DFT results

r2SCAN+rVV10 gives calcite CaCO3 (space group R-3c, No. 167) a total magnetic moment per atom of 0.00 μB/atom.
hybrid DFT (HSE06) gives wurtzite-stannite MgCu2SiSe4 a hole Fermi surface complexity factor (HSE06) of 1.2, a HSE06 hole effective mass along the lightest direction of 0.35 mₑ, a largest principal hole effective mass (HSE06) of 1.62 mₑ, a minimum same-k energy spacing between the topmost valence band and the next near the valence band maximum in HSE06 of 0.11 eV, an assured hole Fermi surface complexity factor (HSE06) of 1.2 and an assured HSE06 hole DOS effective mass of 0.81 mₑ.
DFT (r2SCAN) predicts that hexagonal In2Pd3La (space group P6/mmm, No. 191) has a calculated density of 9.12 g/cm³, an energy above the lowest-energy combination of other phases of 107 meV per atom, a cohesion energy of 4.19 eV per atom and a DOS at E_F of 0.62 per eV per atom.
DFT (r2SCAN) gives the (131) surface of ScNbB3 (space group Cmcm) a vacuum work function of 3.98 eV.
DFT (r2SCAN) predicts that the (210) monoclinic Fe3MnP2 surface (space group Pm, No. 6) has a COOH adsorption energy using the regularized-restored SCAN (r²SCAN) functional of -1.74 eV, a HCOO adsorption energy using the regularized-restored SCAN (r²SCAN) functional of -2.34 eV and a r²SCAN relative adsorption energy ΔΔE_ads(COOH − HCOO) of 0.604 eV.
hybrid DFT (HSE06) gives monoclinic MgSnAs2O8 (space group C2/m, No. 12) a HSE06 Fermi surface complexity factor for electrons of 1, a m_e* (HSE06, lightest direction) of 0.32 mₑ, a largest principal electron effective mass (HSE06) of 0.48 mₑ, a HSE06 minimum direct CB1–CB2 splitting near the CBM of 2.92 eV, an assured electron Fermi-surface complexity factor N_v*K* at the HSE06 level of 1 and an assured DOS mass m_d* for electrons from HSE06 of 0.40 mₑ.
r2SCAN+rVV10 gives monoclinic VCo2Se3 (space group P2_1/m, No. 11) an exfoliation energy normalised by in-plane area of 21.15 meV/Å^2.
r2SCAN+rVV10 gives triclinic Ga3IrN20O56 (space group P1, No. 1) (remark: the magnetic order is undecided) a total magnetic moment per atom of 0.03 μB/atom.
DFT (r2SCAN) gives the (101) surface of LaNiGeH (space group P4/nmm) (no spin) an E_surf of 1.06 J/m².
DFT (r2SCAN) gives BaSm2O4 (space group Pnma) (remark: 4f levels left out) a computed energy band gap of 3.67 eV.
DFT-PBEsol gives Heusler GaVRu2 a calculated density of 10.19 g/cm³, an energy above the lowest-energy combination of other phases of -114 meV per atom and a DOS at E_F of 0.19 per eV per atom.
DFT (r2SCAN) gives Sr4Ru2O9 (space group P321) an incompressibility of 95 GPa.
r2SCAN+rVV10 with independent particles and G0W0's gap, where absorption reaches 1 per μm gives monoclinic BaCs2P2O7 (space group P2_1/c, No. 14) (gap: G0W0, wavelength: 589, thickness: 500) (remark: 0.80 eV above the gap) an E(α = 1 μm⁻¹) of 8.78 eV.
r2SCAN+U+rVV10 gives monoclinic SnLa4O8 (space group C2/m, No. 12) a calculated density of 6.62 g/cm³ and an energy above the lowest-energy combination of other phases of 192 meV per atom.
DFT (r2SCAN) gives cubic CdDy2Te4 (space group Fd-3m, No. 227) (remark: 4f moments left out) a total magnetic moment per atom of 0.00 μB/atom.
r2SCAN+rVV10 gives PdPtBi2 (space group P-3m1) a total magnetic moment per atom of 0.00 μB/atom.